| crystal | case | functional | remark | areal density of contacts from the film's Zr to the electrode's Mo [per nm²] | shortest length of contacts from the film's Zr to the electrode's Mo [Å] | mean length of contacts from the film's Zr to the electrode's Mo [Å] |
|---|---|---|---|---|---|---|
| MFM capacitor at V = 0 (film: Pca21 Hf$_{0.5}$Zr$_{0.5}$O$_{2}$ (001), both electrodes: Mo (110)) | 8 cation planes thick, ordered alloy, bcc Mo strained to fit the film, abrupt single-domain model, polarization counted from cubic fluorite, at the interface that the polarization points away from | r2SCAN+rVV10 | not checked against measurements | 13.9 | 2.93 | 3.41 |